First-principles data

Crystal & Case & Functional & Result \\
\hline
CuI + SiH$_{2}$ → Cu(SiH$_{2}$I) (insertion, gas phase) & - & ωB97X-D3(BJ) & length of the reacting Cu–I bond in the first reactant 2.37 angstrom; MBO(Cu–I) for the reacting bond in the first reactant 1.04; Cu partial charge in the first reactant (Hirshfeld scheme) 0.36 e \\
pre-reaction complex of the gas-phase protolysis CuI + HCOOH → Cu(HCOO) + HI & multiplicity = 1 & ωB97X-D3(BJ) & copper–iodine distance for the bond that the reaction cleaves 2.38 angstrom; Mayer bond order (MBO) of the Cu–I bond cleaved during the reaction 0.94; hydrogen–oxygen distance for the bond that the reaction cleaves 0.99 angstrom; Mayer bond order (MBO) of the H–O bond cleaved during the reaction 0.88; Cu–O distance (bond formed in the reaction) 1.98 angstrom; Mayer bond order (MBO) of the Cu–O bond created during the reaction 0.39 \\
the reactant complex of the gas-phase abstraction CuI + CH3 → Cu + CH3I & doublet & ωB97X-D3(BJ) & copper–iodine distance for the bond that the reaction cleaves 2.40 angstrom; Mayer bond order (MBO) of the Cu–I bond cleaved during the reaction 1.06; C–I distance (bond formed in the reaction) 4.07 angstrom; Mayer bond order (MBO) of the C–I bond created during the reaction 0.07 \\